First-principles data

a single Ta adatom on Al(100) was studied in r2SCAN+rVV10 (remark: a lower site may have been missed; the adatom is metastable, as it's lower once it enters or rearranges the surface), where its distance to the nearest Al atom (at its lowest site) equals 2.58 Å, its height above the clean surface's outermost atom (at its lowest site) equals 1.23 Å and its magnitude of its Hirshfeld spin moment (at its lowest site) equals 0.62 μB.